Simulation summary

TlGeBrI2 in Cm by r²SCAN → mean electron effective mass 0.23 electron masses
GaCe3 in Pm-3m by MACE-MPA-0 (machine-learned potential) → lowest optical phonon at the zone centre (negative if imaginary) 39.56 cm⁻¹
Co3Al5 in Im-3m by WC (remark: doubtful: it includes the strain energy of another functional's geometry) → formation energy -0.35 eV per atom
GaAuSSe, sheet, lattice parameters set to InGaSSe values by HSEsol → calculated band gap 0.00 eV
Al4P3As in Amm2, -3.6% biaxial strain in the (001) plane, other dimensions held by LDA (remark: without LO-TO splitting) → highest zone-center phonon frequency 476 cm⁻¹
Ga4NSb3 in Amm2 by LDA (remark: doubtful: it includes the strain energy of another functional's geometry) → formation energy 0.04 eV per atom
NbGeSb in P4/nmm, +1.5% uniaxial deformation along [110] by SevenNet-0 (machine-learned potential) → energy relative to the unstrained cell 2.488 meV/atom, uniaxial stress, positive in tension 2.709 GPa
Sc2S3 in C2/m by PBE → volume 21.4 Å³ per atom